amorphous Ga-Zn oxide (Ga:Zn = 1:5), Zn atom (bonded to 4 O; 3.98 Å from the defect) at an O vacancy (charge 0; the missing O was bonded to 4 Zn; nearest metals Zn at 1.5 Å, Zn at 1.5 Å, Zn at 1.9 Å, Zn at 2.4 Å and Zn at 3.4 Å); LAK on r2SCAN geometries (remark: such values missed their lab check; a learned potential made the glass); nuclear quadrupole coupling constant C_Q of ⁶⁷Zn: -17.9 MHz